Computed values

According to DFT (r2SCAN), a Ge atom occupying a P lattice site (GeP) in Zn4P6N12O (I-43m) (1 out of 12) has a total magnetization of the cell of 1 μ_B and a maximum local spin moment of 0.082 μ_B.

According to DD-RSH-CAM, a P atom occupying an Al lattice site (PAl) in rhombohedral perovskite BiAlO3 (1 out of 8) has a computed max. energy gap near E_F of 3.477 eV and a computed ε(lowest unoccupied) − ε(highest occupied) of 3.477 eV.

At the BEEF-vdW level, the (100) surface of FrLiMgTe2 (I-4m2) (thickness t = 13.9 Å) shows an electron affinity (EA) of 3.17 eV.

At the DFT (PBEsol) level, a film with its surfaces parallel to the (100) planes of Mg4Pt2Ga3 (~14 Å thick, indexed on the ordered crystal's axes, outermost Mg replaced by In) shows a density of states within about 0.2 eV of the Fermi energy of 0.280 states/eV per atom.

According to r²SCAN+rVV10, a N atom occupying an O lattice site (NO) in MgCoO3 (R-3) (1 out of 24) (remark: doubtful: the cells may differ in a second way, such as a distortion that only some of them made, so their differences needn't come from the stated change) has a computed max. energy gap near E_F of 0.256 eV and a computed ε(lowest unoccupied) − ε(highest occupied) of 0.256 eV.

At the DFT (PBEsol) level, the (001) surface of Ba2CoN2 (I4/mmm) (12.7 Å film) shows a density of states within about 0.2 eV of the Fermi energy of 0.540 states/eV per atom, a spin polarization near E_F of 89.17 %, a maximum local spin moment of 0.793 μ_B, a magnetocrystalline anisotropy K per atom (K > 0 for an easy axis) of 0.006 meV per atom, an areal magnetocrystalline anisotropy energy density of the film (easy axis positive) of 0.059 mJ/m² and an orbital magnetic moment of the most magnetic element of -0.006 μ_B.

At the optB88-vdW level, a neutral vacancy on the Ta sublattice (VTa) in TiTaGe (P31m) (27-atom supercell) shows a density of states within about 0.4 eV of the Fermi energy of 0.628 states/eV per atom.

According to DFT (PBEsol), Pb substituting for Sn in Hf2SnGeO8 (Cmm2) (1 in 4) has a ΔE_sub of 2.74 eV.

At the DFT-LDA level, TiSn2 (Fddd) shows a density of states within about 0.4 eV of the Fermi energy of 0.753 states/eV per atom.

At the HSEsol level, VPd3 (Pm-3m) (remark: not the ground state) shows a density of states within about 0.4 eV of the Fermi energy of 0.486 states/eV per atom, a spin polarization near E_F of 19.11 % and a maximum local spin moment of 2.033 μ_B.

According to DFT (PBEsol), the (10-10) surface of TiNiSi (P-62m) (5.2 Å film) has a density of states within about 0.2 eV of the Fermi energy of 1.213 states/eV per atom.

According to PBEsol+D3(BJ)-ATM, a neutral Sb-on-Br antisite defect (SbBr) in Ca3SbBr3 (Pm-3m) (28-atom supercell) (remark: doubtful: the moment doesn't fit the electron count, so bands are partly filled on this k-mesh) has a total magnetization of the cell of 1.852 μ_B and a maximum local spin moment of 0.797 μ_B.

At the DFT (r2SCAN) level, a Ru atom occupying a Rh lattice site (Ru_Rh) in VRh2Ga (P4/mmm) (1 out of 16) (remark: doubtful: the cells may differ in a second way, such as a distortion that only some of them made, so their differences needn't come from the stated change) shows a ΔE_sub of 0.46 eV.

At the AM05 level, the (110) surface of HfTa3Si2 (Fmm2) (4.4 Å film) (remark: doubtful: it includes the strain energy of another functional's geometry) shows a surface formation energy of 2.58 J m⁻².

At the SOGGA11 level, BaMgIn2Ga2 (P-3m1) shows a computed bandgap energy of 0.00 eV.

According to hybrid DFT (HSE06), Ba3Sr3Ta2N6 (Pm) has a mean atomic volume of 22.3 Å³/atom.

At the M08-HX level, a neutral vacancy on the Ge sublattice (VGe) (site 2 of 2) in Zn3Ga2Ge3N8 (P-4) (32-atom supercell) (remark: doubtful) shows a computed max. energy gap near E_F of 2.887 eV.

At the DFT (PBEsol) level, a S atom occupying an O lattice site (SO) (site 1 of 2) in Ca2ZrPbO6 (R3) (1 out of 24) (remark: doubtful: the cell isn't fully relaxed) shows a computed max. energy gap near E_F of 1.692 eV and a computed ε(lowest unoccupied) − ε(highest occupied) of 1.692 eV.

At the DFT (PBEsol) level, the (110) surface of Ti3FeIr2 (P4/mmm) (4.1 Å film) shows a total magnetic moment per atom of 0.24 Bohr magnetons per atom.

At the EV93 level, the (010) surface of La3Pt3Ge (P-1) (thickness t = 10.9 Å) shows a vacuum work function of 2.15 eV.

At the DFT (r2SCAN) level, the (10-10) surface of Ba2Pt4InSn (P-3m1) (thickness t = 12.0 Å) shows a vacuum work function of 3.50 eV.

According to r²SCAN+SOC, the (010) surface of Li2UBr6 (C2/m) (thickness t = 11.7 Å) has a total magnetic moment per atom of 0.21 Bohr magnetons per atom.

At the r²SCAN+rVV10 level, P substituting for N in NH4At (P-43m) (1 in 8) shows a computed max. energy gap near E_F of 3.063 eV and a computed ε(lowest unoccupied) − ε(highest occupied) of 3.063 eV.

According to rMS-RPBEl, Sr3Ag9In2 (C2/m) has a density of states within about 0.4 eV of the Fermi energy of 0.415 states/eV per atom.